Computed values

[rev-vdW-DF2] cleavage of acac* into CH3CCHC(CH3)O* and O* on Al/Ir-terminated IrAl(110), acac: acetylacetonate: C-O separation at the saddle point for the dissociating bond = 1.87 Å, modulus of the imaginary harmonic frequency of the transition structure on a rigid slab = 376 cm⁻¹, net adsorbate charge at the transition state from Bader analysis = -2.05 e, ZPE difference between transition state and initial state = -0.06 eV
[ωB97X-D3(BJ)] gaseous AlH(vinyl)⁺, singlet, cation of: hydrido(vinyl)aluminium: Hirshfeld charge q(Al) = 0.99 e, Hirshfeld charge q of the H atom bonded only to the central Al = -0.05 e, total Hirshfeld charge on the vinyl (C2H3) moiety = 0.07 e
[r2SCAN+rVV10] RuCpEt(CO)2 adsorbed on amorphous SiO2 with 4.1 Si-CH3 per nm², undissociated, 0.69 molecules/nm² (remark: one small patch, and a learned potential made the glass): adsorption-induced deformation energy of the surface = 0.05 eV, adsorbate deformation energy = 0.03 eV, adsorbate-surface interaction energy E_int at the adsorbed geometry = -0.69 eV, nonlocal dispersion component of E_ads = -0.52 eV
[r2SCAN meta-GGA] a-InGaZnO (In:Ga:Zn = 1:4:1), O atom (bonded to 3 Ga; 3.14 Å from the defect) at an O vacancy (charge +2; the missing O was bonded to 1 In and 2 Ga; nearest metals Ga at 1.7 Å, Ga at 2.1 Å, In at 2.8 Å, Zn at 3.0 Å and Ga at 3.4 Å) (remark: not checked against measurements; a learned potential made the glass; without the cell's charged background, about 0.2 eV higher per unit of positive charge; with the core hole its sign may differ): initial-state ΔBE(O 1s) vs. the O mean in the defect-free film = 0.13 eV, O 1s binding energy shift without final-state effects, relative to the same atom in the absence of the defect = -0.34 eV
[r2SCAN+rVV10] (2×1)-reconstructed Si0.5Ge0.5(100) surface with each dimer atom terminated by one hydrogen atom, etch step (*Ge)(*GeH)(*Si)SiH + HF(g) → (*Ge)(*GeH)SiHF + *SiH (HF breaking the Si-Si back bond), attack on the 2.36 Å bond of Si, initial distances to H, Si, Ge and Ge of 1.49, 2.36, 2.40 and 2.45 Å respectively, 1.22 nm² slab cell (remark: not checked against measurements; one random arrangement of the alloy): energy of adsorption before reaction (negative = favourable) = -0.24 eV, energy of the product state with respect to the non-interacting reactants = -0.62 eV
[HSE06 hybrid DFT] hexagonal lanthanum sesquioxide (space group P-3m1), Zr dopant on a La site (Zr_La), M_tot = 1 μ_B at q = 0, M_tot = 0 μ_B at q = -1 (remark: such energies were too low in their lab check): vertical defect-to-conduction-band transition energy, initial charge -1 = 1.32 eV
[PBE0-D3(BJ)//ωB97X-D3(BJ)] gas-phase dissociative ionization e⁻ + Zr(NH2)2(NMe2)2 → Zr(NH2)2(NMe2) + NMe2⁺ + 2 e⁻ (remark: not checked against measurements; a ground state's spin is unsure; the ion is taken intact, though it has a lower isomer): thermodynamic threshold (T = 0 K) = 12.25 eV
[CCSD(T)//ωB97X-D3(BJ)] the gas-phase ion-pair formation e⁻ + SiHBrI2 → SiHBrI⁺ + I⁻ + e⁻ (remark: not checked against measurements): thermodynamic threshold (T = 0 K) = 7.49 eV
[r2SCAN+rVV10] amorphous Si3N4 film surface with NH2 and NH site densities of 4.3 and 4.3 nm⁻², respectively, reaction [CH3O3S]* + MoO2Cl2 → Cl* + [CH3O3S]MoO2Cl at a full inhibitor layer of methanesulfonic acid (bound by MeSO3H + NH2* → CH3SO3* + NH3; 3.4 per nm²), less one molecule per cell,, 1.16 nm² surface unit cell (remark: one patch of a glass that a learned potential made; the slab has a lower form): d_TS(Mo–O), reacting atoms = 2.67 Å, d_TS(Cl–Si), reacting atoms = 2.21 Å, d_TS(Mo–Cl), reacting atoms = 2.59 Å, d_TS(O–Si), reacting atoms = 2.16 Å
[HSE06 on r2SCAN geometries] amorphous InGaZnO4 of low density (4.75 g/cm³), Ga atom (bonded to 5 O; 2.62 Å from the defect) at an O vacancy (charge 0; the missing O was bonded to 3 In and 1 Ga; nearest metals In at 1.6 Å, In at 2.2 Å, In at 2.5 Å, Ga at 2.6 Å and Zn at 3.4 Å) (remark: such values missed their lab check; a learned potential made the glass): ⁷¹Ga quadrupolar coupling constant C_Q = -26.2 MHz
[r2SCAN+rVV10 on rescaled rev-vdW-DF2 geometries] one Pt-for-Si substitution 2.7 Å deep in IrSi(011) with Si termination, crystal axes b, a, c in order of increasing length (remark: the same calculation in rev-vdW-DF2 missed its lab check on pure metals; reference state: a whole plane shifted sideways, so it may depend on the slab's size): solute segregation energy (zero at the corresponding site 4.5 Å deep, negative where this site is more stable) = 0.06 eV
[r2SCAN-D4//ωB97X-D3(BJ)] gas-phase dissociative ionization e⁻ + SiMe3(OCH2CF3) → SiMe3 + OCH2CF3⁺ (rearranged) + 2 e⁻ (remark: not checked against measurements): thermodynamic threshold (T = 0 K) = 12.77 eV
[rev-vdW-DF2] reaction Ta(Cp)* → Ta(cyclo[CCHCHCHCH])* + H* on Al-terminated Al3Ta(110): C-H separation at the saddle point for the dissociating bond = 1.58 Å, modulus of the imaginary harmonic frequency of the transition structure on a rigid slab = 1323 cm⁻¹, net adsorbate charge at the transition state from Bader analysis = -1.17 e, ZPE difference between transition state and initial state = -0.21 eV
[B2GP-PLYP-D3(BJ)//ωB97X-D3(BJ)] gaseous PMe2(NCO), name: (isocyanato)dimethylphosphine (remark: not checked against measurements; the ion is at best metastable): anion vertical detachment energy (anion consists of loosely bound fragments) = 4.12 eV
[r2SCAN+rVV10] a rearranged form of bare β-Ga2O3(010), after replacing 5.1 O per nm² by 2 Cl each, 1.37 nm² cell (remark: a rebuilt layer, which a real surface needn't reach): mean atoms-in-molecules (AIM) charge by Bader partitioning for added Cl with Ga coordination number 1 = -0.58 e, mean length of the Cl-Ga bonds formed by added Cl with Ga coordination number 1 = 2.148 Å
[rev-vdW-DF2] dissociation of adsorbed SiHF3 into adsorbed SiF3 and an adsorbed H atom on Si-terminated PtSi(011) (axes b < a < c): Si-H separation at the saddle point for the dissociating bond = 1.65 Å, modulus of the imaginary harmonic frequency of the transition structure on a rigid slab = 152 cm⁻¹, net adsorbate charge at the transition state from Bader analysis = -0.29 e, ZPE difference between transition state and initial state = -0.09 eV
[HSE06 on r2SCAN geometries] added Li atom in a-Al2SiO5, charge q = +1, average of all cells (remark: not checked against measurements; a learned potential made the glass): migration barrier over 10 Å from the lowest-energy site = 1.44 eV
[r2SCAN on HSE06 geometries] wurtzite aluminium nitride, Ge dopant on a N site (Ge_N), charge +2, spin 3/2, about C3v symmetry, nucleus: Al with 4 N at 1.85 to 1.94 Å and 1 Al at 2.61 Å, 4.63 Å from the atom with the most spin, mean of 3 alike: spin-up minus spin-down electron count in the atom's Voronoi cell = 0.010 electrons
[rev-vdW-DF2] CHCC(a) → CH(a) + C2(a) on the copper (111) surface: d_TS(C–C) of the breaking bond = 2.13 Å, modulus of the imaginary harmonic frequency of the transition structure on a rigid slab = 348 cm⁻¹, net adsorbate charge at the transition state from Bader analysis = -1.23 e, ZPE difference between transition state and initial state = -0.05 eV
[r2SCAN meta-GGA] F_O in amorphous In-Zn oxide (In:Zn = 1:5), charge +1, as a fluoride ion, with F bonded to Zn at 2.09 Å, Zn at 2.13 Å, In at 2.26 Å (remark: a learned potential made the glass): highest harmonic frequency from a partial Hessian of the defect atoms only = 287 cm⁻¹, q_Bader of that F = -0.80 e
[r2SCAN+rVV10] amorphous HfO2 with 6.7×10¹⁴ OH/cm², tetrakis(ethylmethylamido)hafnium adsorbed on a full inhibitor layer of (dimethylamino)trimethylsilane (bound by SiMe3(NMe2) + H* → SiC3H9* + C2H7N; 2.5 per nm²), less one molecule per cell,, 1.19 nm² surface unit cell (remark: not checked against measurements; crowded by its periodic images; one patch of a glass that a learned potential made): molecular adsorption energy (negative if bound) = -1.21 eV
[HSE06 + Boltzmann transport with a constant relaxation time] NbPt3 (space group Pmmn), r2SCAN-relaxed structure, a < c < b (remark: the same calculation in r2SCAN missed its lab check on Hall coefficients for a constant mean free path; so anisotropic that a polycrystal's value can lie far from the mean): low-field ordinary Hall constant at 295 K for a field applied along the a direction (positive if hole-like) = 8.54 ×10⁻¹⁰ m³/C, ordinary low-field Hall coefficient R_H for B ∥ b at 295 K (negative for electrons) = 6.19 ×10⁻¹⁰ m³/C, weak-field ordinary Hall constant at 295 K for a c-axis field (positive if hole-like) = 3.42 ×10⁻¹⁰ m³/C, direction-averaged ordinary low-field Hall coefficient R_H at 295 K (negative for electrons) = 6.05 ×10⁻¹⁰ m³/C
[r2SCAN+rVV10] polar orthorhombic (space group No. 29) Hf0.5Zr0.5O2 co-substituted with Al (6.25% of cation sites) and Ge (3.12% of cation sites) plus compensating O-site vacancies (1.56% of O sites), mechanically free, single SQS configuration Zr15Hf14Al2GeO63, uniform polarization flip, spacer layers turn polar and polar layers turn into spacers: volume per cation site at the transition state = 33.16 Å3, calculated E_g (at the transition state) = 4.0 eV
[transition-state theory on optB88-vdW//r2SCAN+rVV10] bare W(110) surface, reaction HfCp(NMe2)3 → Hf(C5H5)(NMe2)2* + NMe2* (HfCp(NMe2)3 = (cyclopentadienyl)tris(dimethylamido)hafnium) at a full inhibitor layer of methanesulfonic acid (bound by MeSO3H → CH3SO3* + ½ H2; 6.1 per nm²), less one molecule per cell,, in-plane cell area 1.48 nm², pressure of the gas 10 Pa (remark: not checked against measurements; a lower path may exist; from a constrained structure, not a true saddle; the final products' energy is unknown; the inhibitors move aside, over an unknown barrier; with estimated vibrations): log10 of the site-normalised net rate (s⁻¹) at 150 °C, parallel reactions not considered = -68.0, log10 of the site-normalised net rate (s⁻¹) at 250 °C, parallel reactions not considered = -56.4, log10 of the site-normalised net rate (s⁻¹) at 350 °C, parallel reactions not considered = -48.5
[HSE06 on r2SCAN+rVV10 geometries] Ga-doped wurtzite Al0.75Sc0.25N with Ga on 8.33% of cation sites, (0001) layer, +1% biaxial strain, one quasi-random Al32Sc12Ga4N48 structure, lowest polarization-inversion path found with no constraint on the path, 48 formula units: calculated E_g (at the transition state) = 4.0 eV
[optB88-vdW//rev-vdW-DF2] Al(CH3CH(CH2)CH3)Br* decomposition to AlBr* and CH3CH(CH2)CH3* on the Al termination of Al3Ti(110) (remark: this method puts whole depositions too far uphill): ΔE_rxn (species adsorbed separately) = 0.49 eV
[scalar-relativistic r2SCAN] isolated neutral Na–Mn atom pair, lowest-lying electronic state obtained: highest occupied molecular orbital energy at a separation of 2.8 Å = -3.01 eV
[HSE06 on r2SCAN geometries] added Ag atom in a-As2Se3, in charge state +1, E_F = (E_VBM + E_CBM)/2, averaged over the most favourable site per cell (remark: not checked against measurements; a learned potential made the glass; the guest binds to a flaw of the glass in some cells): solution energy relative to an isolated Ag atom = -2.47 eV
[r2SCAN meta-GGA] N vacancy with added H near the interface of pseudomorphic Al0.25Ga0.75N on GaN(0001), 1.6 Å from the Al0.25Ga0.75N/Ga-face GaN(0001) interface (interface 1), on the GaN side (remark: one site in one model; not checked against measurements): binding energy (positive if bound) relative to interstitial H 5.3 Å into the GaN (Fermi level at the CBM of GaN) = 1.98 eV
[scalar-relativistic r2SCAN] isolated neutral Ar–Tl atom pair, lowest-energy state found, zero impact parameter, as a function of c.m. collision energy (remark: not checked against measurements): classical turning point at 300 eV = 0.872 Å, classical turning point at 1000 eV = 0.630 Å, classical turning point at 3000 eV = 0.4404 Å
[r2SCAN+rVV10] planar layered-hexagonal ZnO, constrained flat, coherent with the wurtzite (0001) plane under +3% biaxial strain: average AIM (Bader) charge of Zn = 1.31 e, average AIM (Bader) charge of O = -1.31 e
[DD-r2SCAN] wurtzite GaN (space group P63mc), Si on N's site, net spin 0 μB at charge +5 and 1 μB at charge +4 (remark: it has rearranged away from the named sites; one charge is never the lowest (negative U); the same atoms are lower as another defect; an unsure charge correction; the carrier changes its orbital on the way; from an extrapolated curve; such barriers missed their lab check, and real ones can be far lower): classical barrier for electron capture at charge state +5 (configuration-coordinate diagram) = 1.54 eV